Computed values

A (100)-oriented surface of SrCrMn2F8 (strontium chromium manganese fluoride) (Cmmm) (slab thickness = 10.5 Å) was studied in DFT (r2SCAN) (remark: not the ground state), where its magnetic moment per atom equals 1.17 μB per atom.
A (11-20)-oriented surface of KUF6 (potassium uranium fluoride) (R-3) (slab thickness = 3.8 Å) was studied in EV93, where its magnetic moment per atom equals 0.12 μB per atom.
Within BEEF-vdW, a (11-20)-oriented surface of CoPt intermetallic (R3m) (slab thickness = 6.7 Å) is found to have a magnetic moment per atom of 1.11 μB per atom.
Within PBEsol+SOC, Eu2RuH6 (Fm-3m) is found to have a magnetic moment per atom of 1.54 μB per atom.
The (11-20) surface of MnFe2Ni (P3m1) (7.3 Å film) was studied in hybrid DFT (HSE06), where its magnetic moment per atom equals 2.79 μB per atom.
Within DFT (r2SCAN), a (110)-oriented surface of HoOH (F-43m) (slab thickness = 5.5 Å) is found to have a magnetic moment per atom of 1.33 μB per atom.
Within OFR2, RhCo2NiAl4 intermetallic (R-3m) is found to have a magnetic moment per atom of 0.19 μB per atom.
Within GAM, CoGeO3 (C2/c) is found to have a magnetic moment per atom of 0.60 μB per atom.
Fe2GeO5 (Cmcm) was studied in r²SCAN+rVV10, where its magnetic moment per atom equals 1.25 μB per atom.
Within DFT (r2SCAN), a (11-20)-oriented surface of Fe3Co5 intermetallic (P3m1) (slab thickness = 3.7 Å) is found to have a magnetic moment per atom of 2.34 μB per atom.
Within DFT (r2SCAN), a (10-10)-oriented surface of Hf2Mn3Ga intermetallic (P6_3/mmc) (slab thickness = 4.2 Å) is found to have a magnetic moment per atom of 1.49 μB per atom.
A (100)-oriented surface of MgMnP (magnesium manganese phosphide) (P4/nmm) (slab thickness = 5.6 Å) was studied in DFT (PBEsol), where its magnetic moment per atom equals 0.48 μB per atom.
A (010)-oriented surface of Fe2Pt3 intermetallic (Fdd2) (slab thickness = 6.5 Å) was studied in hybrid DFT (HSE06), where its magnetic moment per atom equals 1.56 μB per atom.
IrCo2Ga (F-43m) was studied in DFT (r2SCAN), where its magnetic moment per atom equals 0.95 μB per atom.
Within DFT (PBEsol), TiNi8 intermetallic (I4/mmm) is found to have a magnetic moment per atom of 0.22 μB per atom.
L10 CoNi was studied in WC, where its magnetic moment per atom equals 1.16 μB per atom. In experiments on Co0.5Ni0.5 (alloy, Fm-3m), the saturation moment per atom is 1.14 μB.
FeCoNi6B4 (iron cobalt nickel boride) (Amm2) was studied in DFT (PBEsol), where its magnetic moment per atom equals 0.20 μB per atom.
A (110)-oriented surface of MnCo3Ga4 intermetallic (P4/mmm) (slab thickness = 5.9 Å) was studied in HSEsol (remark: doubtful), where its magnetic moment per atom equals 1.00 μB per atom.
A (001)-oriented surface of VSnS4 (vanadium tin sulfide) (P2_1/c) (slab thickness = 6.2 Å) was studied in DFT (r2SCAN), where its magnetic moment per atom equals 0.17 μB per atom.
Within DFT (PBEsol), a (311)-oriented surface of CrIr3 intermetallic (Pm-3m) (slab thickness = 3.4 Å) is found to have a magnetic moment per atom of 0.47 μB per atom.
The (11-20) surface of La2FeSnO6 (R-3) (5.8 Å film) was studied in DFT (r2SCAN) (remark: not the ground state), where its magnetic moment per atom equals 0.40 μB per atom.
Co4Pt intermetallic (I4/m) was studied in PBEsol+SOC, where its magnetic moment per atom equals 1.38 μB per atom.
FePd4Co2Pt2 intermetallic (C2/m) was studied in DFT (PBEsol), where its magnetic moment per atom equals 0.98 μB per atom.
Within hybrid DFT (HSE06), a (11-20)-oriented surface of V2SnO6 (vanadium tin oxide) (P-31m) (slab thickness = 9.7 Å) is found to have a magnetic moment per atom of 0.11 μB per atom.